Relaxed structures from a DFT study of these cases:
- an In vacancy with added 2 H near the interface of amorphous Al2O3 on bixbyite In2O3(001)
- an In vacancy near the interface of amorphous Al2O3 on bixbyite In2O3(001)

They can include metastable forms and reference structures, such as a clean host or a free molecule. Learned potentials proposed many of the starting structures, and made any amorphous part.

A periodic cell (Al44H2In47O138, charge -1), relaxed in r2SCAN:
231
Lattice="10.1571 0 0 0 10.1571 0 0 0 26.5713" pbc="T T T"
O 6.499 4.037 0.11
O 1.958 4.511 0.236
O 3.885 9.469 0.335
In 2.677 7.765 0.947
In 7.88 2.694 1.115
In 0.095 4.957 1.076
In 7.613 7.755 1.143
In 0.217 9.829 1.064
In 5.292 0.571 1.247
In 2.712 2.795 1.226
In 5.356 5.437 1.255
O 9.319 1.242 2.073
O 1.207 6.441 2.127
O 6.318 9.097 2.126
O 4.209 4.032 2.212
O 4.016 6.794 2.324
O 1.73 9.169 2.4
O 3.666 1.34 2.532
O 8.745 4.139 2.467
O 6.804 6.338 2.517
O 9.086 8.657 2.463
O 6.509 1.74 2.611
O 1.369 3.644 2.658
In 7.835 0.124 3.328
In 2.666 5.245 3.317
In 9.988 2.676 3.681
In 0.494 7.763 3.659
In 5.534 7.761 3.675
In 4.925 2.679 3.765
In 2.677 0.154 3.992
In 7.804 5.224 4.062
O 4.015 8.721 4.747
O 8.759 1.276 4.846
O 1.369 1.706 4.811
O 6.462 3.674 4.809
O 9.117 6.811 4.807
O 6.803 9.185 4.849
O 3.669 4.137 4.886
O 1.743 6.366 4.866
O 9.221 4.039 5.242
O 6.334 6.437 5.23
O 1.268 9.113 5.202
O 4.113 1.328 5.263
In 0.182 0.508 6.229
In 2.697 2.701 6.238
In 7.804 2.702 6.241
In 5.237 4.891 6.242
In 0.174 5.586 6.232
In 2.696 7.771 6.223
In 7.763 7.771 6.229
In 5.243 9.969 6.218
O 6.362 1.363 7.166
O 1.283 4.053 7.161
O 4.119 6.435 7.194
O 9.198 9.117 7.152
O 6.817 4.136 7.535
O 3.661 9.203 7.538
O 1.736 1.282 7.579
O 9.155 1.71 7.605
O 4.068 3.645 7.633
O 8.755 6.366 7.585
O 1.363 6.818 7.636
O 6.426 8.755 7.624
In 7.782 0.186 8.406
In 2.708 5.216 8.449
In 9.985 7.813 8.727
In 5.604 2.704 8.779
In 0.506 2.753 8.815
In 4.89 7.789 8.765
In 2.686 0.165 9.108
In 7.824 5.188 9.115
O 9.007 3.579 9.736
O 6.484 6.816 9.819
O 6.81 1.273 9.944
O 4.049 1.709 9.9
O 1.85 4.014 9.892
O 1.339 8.752 9.873
O 8.733 9.197 9.919
O 3.678 6.392 9.955
O 6.343 4.065 10.308
O 4.091 9.14 10.322
O 1.264 1.333 10.364
O 9.243 6.486 10.355
H 9.911 6.09 10.948
In 5.204 0.543 11.311
In 2.701 2.701 11.277
In 7.848 2.753 11.285
In 5.265 5.611 11.276
In 2.66 7.794 11.298
In 7.707 7.821 11.286
In 0.124 9.989 11.309
H 0.723 4.125 12.223
O 4.116 4.058 12.17
O 6.267 9.14 12.239
O 1.251 6.449 12.332
O 9.176 1.323 12.386
O 6.415 1.818 12.622
O 6.807 6.383 12.604
O 9.084 8.751 12.642
O 4.056 6.895 12.676
O 1.677 9.21 12.658
O 3.599 1.341 12.835
O 1.325 3.614 12.798
O 8.681 3.998 12.767
In 2.723 5.327 13.347
In 7.66 0.138 13.42
In 4.92 2.763 13.832
In 0.402 7.709 13.773
In 5.513 7.76 13.931
In 9.871 2.701 13.972
In 7.881 5.305 14.135
In 2.548 0.084 14.26
O 3.762 4.251 14.791
O 8.92 6.978 14.892
O 6.977 8.971 14.889
O 4.136 9.05 15.007
O 1.045 1.427 15.09
O 6.681 3.572 15.108
O 8.656 1.126 15.225
O 5.775 1.242 15.204
O 6.095 6.159 15.256
O 2.123 6.301 15.254
O 9.302 4.152 15.427
O 1.09 8.904 15.443
Al 7.219 2.006 15.794
Al 7.996 8.075 15.946
Al 4.752 0.146 16.092
Al 10.129 0.172 16.095
O 3.325 1.173 16.294
Al 6.018 4.755 16.257
Al 3.04 4.954 16.267
O 1.594 3.891 16.456
Al 1.669 7.346 16.647
Al 1.895 2.103 16.725
Al 0.053 4.795 16.755
O 9.127 9.066 16.937
O 4.612 4.106 17.111
O 0.123 6.53 17.23
O 7.44 4.889 17.408
O 7.053 7.616 17.362
O 0.611 1.089 17.537
O 7.291 2.067 17.565
O 2.87 6.154 17.633
O 5.565 9.905 17.587
O 1.462 8.534 18.024
Al 7.991 3.487 18.408
O 9.754 3.961 18.358
Al 7.573 6.332 18.405
Al 9.866 8.128 18.358
O 2.439 2.771 18.49
Al 4.156 3.207 18.546
Al 5.849 8.313 18.569
Al 6.509 0.819 18.715
O 4.142 8.024 18.995
Al 0.75 0.701 19.268
O 5.008 1.824 19.383
Al 1.087 3.581 19.372
Al 3.408 6.256 19.375
O 6.184 6.595 19.398
Al 2.586 8.722 19.358
O 8.884 6.956 19.456
O 4.277 4.574 19.649
O 6.813 9.409 19.602
O 9.739 9.528 19.62
O 6.923 3.907 19.725
O 2.45 0.271 19.776
O 7.715 1.442 20.048
O 0.294 2.179 20.177
O 1.878 4.837 20.316
O 2.101 7.305 20.279
Al 5.935 5.308 20.592
Al 8.232 9.831 20.66
Al 3.927 1.02 20.768
Al 6.478 2.565 20.911
O 4.287 6.273 21.211
Al 8.559 6.782 21.254
Al 3.663 4.249 21.409
O 3.096 2.477 21.516
Al 9.252 2.264 21.558
Al 1.657 6.167 21.633
O 5.532 1.221 21.733
O 7.3 5.676 21.732
O 5.432 3.946 21.783
O 7.893 8.369 21.8
O 3.738 9.496 21.771
O 9.161 0.535 22.023
O 10.046 6.118 21.999
O 7.75 2.949 22.104
Al 3.99 7.724 22.196
O 0.144 3.387 22.503
O 2.511 4.677 22.735
Al 1.825 2.853 22.814
O 1.49 0.968 22.936
O 2.393 7.358 22.851
Al 6.928 4.238 23.079
Al 2.934 10.156 23.198
Al 6.944 8.292 23.345
Al 0.004 0.077 23.398
Al 9.948 4.953 23.398
Al 5.734 1.188 23.476
O 5.22 7.744 23.49
O 0.109 8.571 23.948
O 6.905 10.022 23.98
O 4.112 0.919 24.119
O 6.163 2.733 24.159
O 8.425 4.668 24.164
O 6.121 5.397 24.161
O 7.95 7.37 24.434
Al 1.756 7.706 24.536
O 1.665 3.133 24.594
O 0.849 5.874 24.553
O 2.497 9.354 24.652
O 9.498 1.054 24.781
Al 4.832 6.359 24.89
Al 2.335 4.861 25.115
O 4.119 4.587 25.31
Al 7.486 5.787 25.266
Al 7.931 0.352 25.375
O 3.137 6.812 25.43
Al 9.451 7.766 25.39
Al 0.476 2.249 25.575
Al 5.279 3.273 25.577
Al 3.237 0.474 25.747
O 6.024 6.737 26.283
O 0.883 8.071 26.315
O 8.615 9.145 26.302
O 4.231 2.009 26.425
O 1.603 1.168 26.523
O 6.946 1.18 26.508
O 9.593 3.228 26.545
O 8.795 6.338 26.538

A periodic cell (Al44H2In47O138, net moment 1 μB), relaxed in r2SCAN:
231
Lattice="10.1571 0 0 0 10.1571 0 0 0 26.5713" pbc="T T T"
O 6.667 4.103 0.059
O 2.091 4.511 0.145
O 3.879 9.336 0.315
In 0.161 4.925 1.006
In 2.611 7.711 0.971
In 0.192 9.784 1.06
In 7.93 2.693 1.163
In 2.731 2.753 1.184
In 5.286 5.393 1.177
In 7.606 7.701 1.174
In 5.24 0.488 1.292
O 9.302 1.213 2.053
O 1.196 6.394 2.102
O 6.308 9.06 2.122
O 4.233 3.963 2.192
O 3.979 6.735 2.301
O 9.072 8.632 2.449
O 1.701 9.125 2.395
O 3.642 1.291 2.537
O 8.792 4.14 2.461
O 6.744 6.276 2.482
O 6.498 1.706 2.579
O 1.379 3.609 2.586
In 7.821 0.096 3.334
In 2.664 5.197 3.316
In 0.47 7.72 3.649
In 9.996 2.669 3.679
In 5.501 7.712 3.667
In 4.918 2.641 3.77
In 2.646 0.132 3.996
In 7.786 5.201 4.038
O 9.083 6.789 4.749
O 3.985 8.699 4.721
O 8.746 1.263 4.82
O 1.353 1.7 4.817
O 6.449 3.653 4.792
O 1.717 6.326 4.846
O 6.772 9.158 4.828
O 3.655 4.103 4.888
O 9.218 4.009 5.229
O 6.305 6.408 5.201
O 1.234 9.094 5.178
O 4.082 1.309 5.263
In 0.143 0.469 6.213
In 7.772 2.695 6.234
In 5.228 4.88 6.248
In 0.14 5.562 6.223
In 7.739 7.747 6.21
In 2.656 7.767 6.201
In 5.223 9.952 6.208
In 2.681 2.684 6.253
O 6.317 1.365 7.149
O 4.084 6.436 7.146
O 9.171 9.085 7.148
O 1.264 4.035 7.233
O 6.788 4.124 7.538
O 8.712 6.31 7.467
O 3.618 9.207 7.52
O 1.703 1.267 7.582
O 9.117 1.679 7.561
O 1.326 6.816 7.609
O 6.394 8.743 7.601
O 4.01 3.664 7.672
In 7.737 0.179 8.383
In 2.674 5.262 8.407
In 4.82 7.79 8.73
In 0.452 2.665 8.777
In 5.576 2.728 8.801
In 9.928 7.774 8.753
In 2.677 0.171 9.122
In 7.851 5.21 9.118
O 9.02 3.533 9.706
O 6.339 6.79 9.757
O 6.765 1.286 9.909
O 3.975 1.764 9.942
O 3.602 6.37 9.936
O 1.34 8.756 9.866
O 8.714 9.297 9.924
O 1.736 4.112 10.021
O 9.112 6.524 10.213
O 6.375 4.068 10.303
O 4.092 9.149 10.316
O 1.242 1.37 10.37
H 1.101 4.643 10.538
In 7.614 7.799 11.126
In 5.209 0.553 11.285
In 7.879 2.736 11.258
In 5.257 5.595 11.261
In 2.671 7.795 11.32
In 0.14 9.951 11.293
In 2.644 2.628 11.454
H 9.78 7.414 11.768
O 4.155 4.031 12.181
O 6.37 9.186 12.205
O 9.41 8.158 12.312
O 9.16 1.142 12.442
O 1.375 6.433 12.362
O 6.406 1.881 12.55
O 6.828 6.367 12.559
O 4.095 6.893 12.667
O 1.692 9.236 12.69
O 8.689 3.88 12.801
O 3.719 1.29 12.879
O 1.627 3.448 13.082
In 2.752 5.242 13.365
In 7.511 0.32 13.523
In 4.978 2.822 13.812
In 10.036 2.737 13.935
In 0.62 7.595 13.924
In 5.569 7.761 13.873
In 7.974 5.311 14.084
In 2.579 0.106 14.274
O 7.084 8.937 14.792
O 4.125 4.567 14.879
O 9.033 6.941 14.906
O 6.701 3.635 15.05
O 4.229 9.135 14.988
O 5.945 1.28 15.133
O 1.093 1.391 15.151
O 8.712 1.159 15.256
O 2.09 6.318 15.272
O 6.321 6.303 15.274
O 9.329 4.093 15.479
O 1.177 8.909 15.507
Al 7.348 2.144 15.803
Al 7.985 7.986 15.9
Al 4.823 0.275 16.028
Al 10.138 0.174 16.116
Al 5.896 4.815 16.1
O 3.432 1.328 16.294
Al 3.108 5.024 16.305
O 1.685 3.932 16.448
Al 1.916 2.124 16.749
Al 1.722 7.384 16.707
Al 0.102 4.797 16.77
O 9.122 9.019 16.895
O 4.628 4.146 17.186
O 0.204 6.519 17.301
O 7.385 4.926 17.355
O 7.003 7.697 17.365
O 5.64 10.061 17.515
O 0.619 1.099 17.564
O 7.337 2.15 17.573
O 3.065 6.306 17.598
O 1.41 8.578 18.052
Al 9.809 8.107 18.332
Al 7.988 3.597 18.391
O 9.778 3.999 18.398
Al 7.371 6.338 18.365
Al 5.841 8.518 18.447
O 2.401 2.813 18.546
Al 4.123 3.243 18.587
Al 6.542 0.92 18.702
O 4.181 8.271 18.971
O 5.874 6.497 19.246
Al 0.707 0.698 19.287
Al 3.842 6.438 19.289
Al 2.562 8.76 19.336
O 5.006 1.866 19.404
O 8.698 6.947 19.424
Al 1.062 3.574 19.479
O 6.798 9.466 19.575
O 9.697 9.506 19.633
O 6.905 3.959 19.73
O 4.165 4.585 19.729
O 2.406 0.288 19.802
O 7.701 1.471 20.063
O 2.213 7.242 20.147
O 0.252 2.162 20.226
Al 5.862 5.279 20.616
O 1.772 4.695 20.661
Al 8.196 9.867 20.654
Al 3.905 1.014 20.763
Al 6.459 2.573 20.902
O 4.369 6.336 21.232
Al 8.444 6.8 21.223
Al 1.503 6.294 21.444
O 3.059 2.416 21.547
Al 3.578 4.215 21.487
Al 9.241 2.277 21.614
O 5.521 1.196 21.723
O 5.395 3.917 21.793
O 7.171 5.743 21.762
O 7.841 8.398 21.786
O 3.696 9.475 21.77
O 9.938 6.144 21.947
O 9.103 0.543 22.053
O 7.735 3.003 22.09
Al 3.938 7.724 22.186
O 0.151 3.368 22.608
O 2.3 7.288 22.748
Al 1.849 2.784 22.907
O 1.44 0.906 22.968
Al 6.81 4.209 23.085
O 2.78 4.452 23.077
Al 2.893 10.119 23.193
Al 6.947 8.316 23.336
Al 10.103 0.037 23.406
Al 9.851 4.956 23.372
Al 5.686 1.151 23.456
O 5.199 7.82 23.491
O 0.036 8.522 23.941
O 6.877 10.018 23.997
O 4.081 0.854 24.134
O 6.149 2.692 24.134
O 8.296 4.692 24.132
O 5.893 5.326 24.25
O 7.845 7.313 24.449
O 0.825 5.791 24.49
Al 1.691 7.585 24.48
O 2.503 9.219 24.61
O 1.708 2.972 24.682
O 9.462 1.013 24.805
Al 2.439 4.755 24.935
Al 4.885 6.652 24.865
O 3.156 6.646 25.254
Al 7.879 0.375 25.391
Al 7.403 5.683 25.364
Al 9.369 7.74 25.386
Al 0.478 2.152 25.597
O 4.258 4.364 25.59
Al 3.214 0.352 25.742
Al 5.5 3 25.728
O 5.998 6.786 26.299
O 0.857 7.981 26.275
O 8.548 9.146 26.309
O 6.852 1.337 26.419
O 1.591 1.045 26.539
O 4.247 1.863 26.47
O 9.639 3.2 26.544
O 8.771 6.308 26.532

A periodic cell (Al44H2In47O138, charge +1), relaxed in r2SCAN:
231
Lattice="10.1571 0 0 0 10.1571 0 0 0 26.5713" pbc="T T T"
O 6.655 4.105 0.046
O 2.098 4.52 0.153
O 3.904 9.369 0.315
In 0.158 4.941 1.033
In 2.642 7.729 0.956
In 7.932 2.694 1.149
In 0.212 9.787 1.072
In 2.755 2.748 1.198
In 5.31 5.409 1.194
In 7.625 7.714 1.181
In 5.289 0.51 1.273
O 9.329 1.224 2.072
O 1.214 6.404 2.112
O 6.333 9.072 2.142
O 4.249 3.975 2.193
O 4.001 6.754 2.305
O 1.731 9.131 2.404
O 3.683 1.298 2.537
O 8.8 4.141 2.465
O 6.771 6.287 2.502
O 9.095 8.636 2.473
O 6.531 1.722 2.6
O 1.396 3.624 2.585
In 7.851 0.112 3.348
In 2.692 5.215 3.315
In 10.019 2.672 3.681
In 0.506 7.74 3.665
In 5.534 7.725 3.678
In 4.954 2.655 3.769
In 2.688 0.132 3.997
In 7.816 5.21 4.052
O 4.025 8.701 4.747
O 1.388 1.704 4.805
O 6.483 3.66 4.821
O 9.127 6.798 4.797
O 8.785 1.268 4.86
O 3.695 4.124 4.876
O 1.758 6.351 4.855
O 6.816 9.169 4.852
O 9.245 4.028 5.237
O 6.353 6.424 5.23
O 1.276 9.106 5.205
O 4.128 1.315 5.265
In 0.194 0.492 6.238
In 2.72 2.699 6.226
In 5.267 4.886 6.249
In 0.186 5.581 6.231
In 2.7 7.768 6.228
In 7.79 7.764 6.227
In 5.262 9.959 6.215
In 7.825 2.707 6.254
O 6.38 1.359 7.172
O 1.306 4.049 7.162
O 4.131 6.429 7.195
O 9.226 9.103 7.188
O 3.676 9.204 7.539
O 1.754 1.282 7.572
O 9.17 1.72 7.635
O 4.081 3.649 7.631
O 6.846 4.138 7.573
O 8.769 6.351 7.564
O 1.372 6.815 7.644
O 6.448 8.742 7.623
In 7.799 0.162 8.394
In 2.721 5.23 8.439
In 4.901 7.788 8.75
In 0.553 2.742 8.797
In 5.606 2.713 8.779
In 9.984 7.751 8.805
In 2.716 0.189 9.105
In 7.859 5.245 9.151
O 9.074 3.601 9.778
O 6.816 1.26 9.922
O 4.051 1.746 9.942
O 1.879 4.014 9.89
O 6.445 6.822 9.851
O 1.367 8.763 9.892
O 3.672 6.395 9.971
O 8.755 9.235 9.951
O 6.397 4.059 10.328
O 4.133 9.164 10.303
O 1.285 1.343 10.368
O 9.23 6.47 10.405
In 7.854 2.673 11.217
In 5.219 0.55 11.32
In 5.276 5.613 11.282
In 7.761 7.796 11.289
In 2.731 7.86 11.281
In 0.151 10.008 11.311
In 2.656 2.723 11.362
H 0.506 6.235 11.6
H 9.281 4.662 11.997
O 4.179 4.06 12.205
O 6.305 9.143 12.228
O 1.183 6.488 12.281
O 9.236 1.417 12.399
O 6.483 1.833 12.606
O 8.749 4.156 12.635
O 6.803 6.382 12.64
O 3.99 6.886 12.705
O 9.115 8.806 12.665
O 1.708 9.193 12.683
O 3.672 1.316 12.846
O 1.58 3.558 13.002
In 7.704 0.171 13.424
In 2.733 5.261 13.392
In 4.964 2.787 13.793
In 0.411 7.789 13.831
In 10.078 2.761 13.927
In 5.498 7.808 13.909
In 7.894 5.372 14.21
In 2.561 0.124 14.276
O 4.101 4.511 14.89
O 8.933 7.038 14.907
O 6.959 9.028 14.874
O 6.737 3.631 15.011
O 4.153 9.111 15.01
O 1.069 1.416 15.14
O 8.684 1.163 15.208
O 5.794 1.337 15.183
O 2.056 6.306 15.205
O 9.371 4.196 15.338
O 6.174 6.274 15.285
O 1.118 8.931 15.472
Al 7.267 2.069 15.768
Al 7.949 8.114 15.935
Al 4.77 0.238 16.063
Al 10.121 0.202 16.12
Al 5.835 4.752 16.095
O 3.348 1.245 16.332
Al 3.08 5.002 16.302
O 1.652 3.918 16.424
Al 1.687 7.386 16.641
Al 0.086 4.808 16.736
Al 1.893 2.123 16.781
O 9.098 9.078 16.921
O 4.592 4.099 17.189
O 0.168 6.53 17.243
O 7.371 4.895 17.311
O 6.996 7.674 17.351
O 7.316 2.117 17.541
O 5.625 10.018 17.523
O 0.582 1.116 17.568
O 3.023 6.293 17.564
O 1.396 8.573 18.006
O 9.755 3.99 18.345
Al 7.378 6.307 18.339
Al 9.802 8.113 18.332
Al 7.964 3.562 18.367
O 2.373 2.821 18.541
Al 5.83 8.468 18.471
Al 4.1 3.224 18.608
Al 6.523 0.889 18.699
O 4.153 8.248 18.953
O 5.879 6.499 19.221
Al 0.688 0.707 19.297
Al 3.789 6.433 19.279
Al 2.537 8.759 19.305
O 4.986 1.846 19.401
O 8.699 6.937 19.404
Al 1.034 3.59 19.47
O 6.792 9.439 19.577
O 9.694 9.502 19.635
O 6.89 3.954 19.703
O 4.149 4.59 19.718
O 2.388 0.282 19.794
O 7.678 1.46 20.04
O 2.171 7.24 20.115
O 0.227 2.18 20.218
O 1.757 4.704 20.649
Al 5.85 5.287 20.598
Al 8.185 9.864 20.659
Al 3.902 1.003 20.772
Al 6.454 2.569 20.893
O 4.356 6.354 21.207
Al 8.443 6.806 21.213
Al 1.499 6.306 21.44
O 3.056 2.42 21.538
Al 3.574 4.215 21.482
Al 9.252 2.284 21.632
O 5.523 1.203 21.731
O 7.175 5.734 21.736
O 5.393 3.924 21.776
O 7.836 8.395 21.792
O 3.699 9.482 21.773
O 9.936 6.153 21.944
O 9.104 0.547 22.051
O 7.734 3.002 22.075
Al 3.95 7.729 22.198
O 0.158 3.377 22.61
O 2.305 7.299 22.742
Al 1.853 2.789 22.908
O 1.441 0.917 22.96
Al 6.826 4.214 23.068
O 2.779 4.465 23.068
Al 2.897 10.133 23.195
Al 10.11 0.041 23.407
Al 9.861 4.969 23.37
Al 6.942 8.31 23.352
Al 5.698 1.161 23.469
O 5.197 7.798 23.507
O 0.049 8.526 23.944
O 6.884 10.019 24.006
O 4.084 0.873 24.13
O 6.139 2.713 24.142
O 8.31 4.689 24.126
O 5.938 5.345 24.216
O 0.83 5.802 24.492
O 7.869 7.313 24.451
Al 1.698 7.615 24.48
O 2.499 9.25 24.617
O 1.716 2.986 24.684
O 9.478 1.014 24.813
Al 2.431 4.771 24.93
Al 4.866 6.595 24.886
O 3.136 6.701 25.276
Al 7.902 0.351 25.401
Al 7.42 5.693 25.36
Al 9.39 7.734 25.393
Al 0.492 2.158 25.603
O 4.218 4.478 25.59
Al 3.232 0.377 25.742
Al 5.413 3.123 25.681
O 6.012 6.778 26.297
O 0.869 7.995 26.288
O 8.577 9.128 26.319
O 6.912 1.273 26.474
O 4.268 1.906 26.455
O 8.784 6.304 26.542
O 1.611 1.067 26.553
O 9.662 3.219 26.551

A periodic cell (Al44H2In47O138, charge +1), relaxed in r2SCAN:
231
Lattice="10.1571 0 0 0 10.1571 0 0 0 26.5713" pbc="T T T"
O 6.631 4.09 0.05
O 2.049 4.52 0.158
O 3.885 9.387 0.312
In 2.636 7.726 0.934
In 0.129 4.939 1.025
In 7.906 2.686 1.133
In 0.196 9.787 1.058
In 2.727 2.757 1.186
In 5.293 5.4 1.186
In 7.597 7.711 1.157
In 5.272 0.52 1.253
O 9.307 1.218 2.061
O 1.195 6.402 2.101
O 6.304 9.068 2.123
O 4.215 3.983 2.198
O 3.979 6.751 2.296
O 1.708 9.124 2.39
O 3.653 1.3 2.524
O 8.77 4.133 2.455
O 6.749 6.288 2.486
O 9.066 8.635 2.452
O 6.499 1.721 2.594
O 1.37 3.614 2.59
In 7.815 0.1 3.318
In 2.658 5.21 3.299
In 0.467 7.726 3.634
In 9.983 2.664 3.66
In 5.496 7.724 3.65
In 4.909 2.645 3.756
In 2.646 0.134 3.972
In 7.777 5.203 4.03
O 3.983 8.703 4.725
O 8.736 1.258 4.831
O 1.343 1.698 4.807
O 6.435 3.659 4.798
O 1.712 6.329 4.845
O 9.084 6.789 4.76
O 6.77 9.168 4.833
O 3.642 4.11 4.885
O 9.204 4.007 5.229
O 6.299 6.415 5.202
O 1.228 9.096 5.177
O 4.075 1.313 5.261
In 0.135 0.473 6.198
In 2.671 2.686 6.229
In 7.759 2.685 6.214
In 5.213 4.881 6.226
In 0.136 5.562 6.204
In 2.649 7.768 6.185
In 7.731 7.753 6.191
In 5.212 9.949 6.192
O 4.078 6.434 7.147
O 6.308 1.356 7.157
O 1.252 4.035 7.224
O 9.162 9.095 7.158
O 6.774 4.115 7.534
O 8.707 6.325 7.485
O 3.611 9.2 7.52
O 1.69 1.268 7.572
O 9.096 1.683 7.582
O 1.318 6.813 7.608
O 6.387 8.736 7.606
O 4 3.66 7.667
In 7.724 0.165 8.379
In 2.67 5.259 8.387
In 4.813 7.785 8.719
In 9.925 7.769 8.734
In 0.449 2.667 8.755
In 5.559 2.71 8.778
In 2.658 0.157 9.1
In 7.806 5.209 9.084
O 9.024 3.567 9.719
O 6.335 6.783 9.775
O 6.77 1.281 9.917
O 3.968 1.741 9.926
O 3.597 6.366 9.934
O 1.317 8.746 9.87
O 8.682 9.248 9.932
O 1.732 4.101 9.998
O 9.09 6.504 10.224
O 6.363 4.057 10.296
O 4.079 9.141 10.315
O 1.218 1.355 10.353
H 1.103 4.622 10.531
In 7.588 7.795 11.161
In 5.188 0.547 11.284
In 7.859 2.725 11.258
In 5.226 5.574 11.252
In 2.668 7.8 11.309
In 0.126 9.943 11.297
In 2.629 2.605 11.418
H 9.783 7.422 11.795
O 4.12 4.01 12.146
O 6.337 9.175 12.22
O 1.349 6.439 12.344
O 9.39 8.156 12.33
O 9.125 1.135 12.432
O 6.376 1.881 12.555
O 6.794 6.357 12.581
O 4.071 6.868 12.67
O 1.683 9.222 12.691
O 8.65 3.877 12.808
O 3.683 1.289 12.874
O 1.518 3.467 12.973
In 2.708 5.216 13.338
In 7.48 0.309 13.529
In 4.946 2.809 13.832
In 9.997 2.721 13.949
In 0.618 7.594 13.945
In 5.533 7.742 13.911
In 7.949 5.31 14.117
In 2.566 0.103 14.284
O 3.958 4.426 14.82
O 7.074 8.913 14.8
O 9.008 6.955 14.913
O 4.211 9.11 14.992
O 5.928 1.242 15.125
O 1.087 1.419 15.148
O 6.697 3.607 15.093
O 8.705 1.156 15.251
O 6.212 6.217 15.268
O 2.09 6.34 15.258
O 9.346 4.139 15.452
O 1.165 8.932 15.503
Al 7.317 2.097 15.818
Al 8.036 8.044 15.927
Al 4.811 0.241 16.042
Al -0.001 0.193 16.129
Al 6.006 4.779 16.227
O 3.418 1.298 16.281
Al 3.109 5.007 16.287
O 1.672 3.937 16.46
Al 1.739 7.373 16.722
Al 1.926 2.136 16.762
Al 0.101 4.804 16.784
O 9.141 9.056 16.924
O 4.64 4.133 17.162
O 0.202 6.532 17.296
O 7.036 7.66 17.342
O 7.45 4.91 17.389
O 5.656 10.026 17.512
O 0.633 1.111 17.572
O 7.334 2.135 17.578
O 3.066 6.285 17.588
O 1.438 8.583 18.048
Al 8.023 3.549 18.433
O 9.798 3.993 18.405
Al 7.438 6.339 18.39
Al 9.841 8.125 18.358
O 2.425 2.819 18.54
Al 5.865 8.472 18.456
Al 4.146 3.243 18.591
Al 6.543 0.894 18.711
O 4.192 8.25 18.956
O 5.923 6.508 19.239
Al 0.728 0.706 19.301
Al 3.828 6.433 19.297
Al 2.585 8.765 19.344
O 5.015 1.853 19.396
O 8.745 6.966 19.441
Al 1.091 3.579 19.489
O 6.825 9.442 19.566
O 9.722 9.514 19.645
O 6.917 3.951 19.73
O 4.194 4.593 19.717
O 2.428 0.293 19.804
O 7.706 1.465 20.049
O 2.215 7.242 20.138
O 0.27 2.171 20.23
Al 5.884 5.287 20.613
O 1.806 4.706 20.657
Al 8.208 9.866 20.667
Al 3.927 1.016 20.773
Al 6.478 2.569 20.91
O 4.386 6.347 21.219
Al 8.474 6.818 21.245
O 3.082 2.428 21.542
Al 3.604 4.222 21.492
Al 1.532 6.302 21.455
Al 9.281 2.279 21.638
O 5.542 1.202 21.732
O 7.214 5.73 21.741
O 5.419 3.923 21.787
O 7.839 8.401 21.802
O 3.72 9.474 21.772
O 9.969 6.153 21.953
O 9.122 0.543 22.055
O 7.761 2.989 22.091
Al 3.972 7.722 22.213
O 0.184 3.383 22.603
O 2.328 7.296 22.756
O 1.453 0.922 22.948
Al 1.875 2.793 22.912
Al 6.858 4.208 23.078
O 2.799 4.467 23.079
Al 2.906 10.132 23.187
Al 10.127 0.038 23.409
Al 9.885 4.966 23.374
Al 6.934 8.302 23.36
Al 5.703 1.161 23.474
O 5.198 7.777 23.528
O 0.058 8.521 23.933
O 6.881 10.014 24.003
O 4.085 0.879 24.123
O 6.142 2.714 24.147
O 8.341 4.679 24.134
O 5.986 5.352 24.194
O 7.885 7.312 24.441
O 0.842 5.808 24.495
Al 1.705 7.624 24.485
O 2.487 9.267 24.613
O 1.716 2.986 24.686
O 9.48 1.008 24.807
Al 4.852 6.525 24.897
Al 2.423 4.773 24.953
Al 7.433 5.701 25.342
O 3.128 6.732 25.31
Al 7.902 0.343 25.394
Al 9.397 7.732 25.386
Al 0.48 2.163 25.599
O 4.217 4.534 25.581
Al 3.219 0.392 25.735
Al 5.379 3.162 25.658
O 6.016 6.765 26.291
O 0.861 8.005 26.283
O 8.575 9.12 26.306
O 4.252 1.932 26.441
O 6.912 1.239 26.48
O 9.637 3.211 26.544
O 8.783 6.302 26.537
O 1.598 1.073 26.551
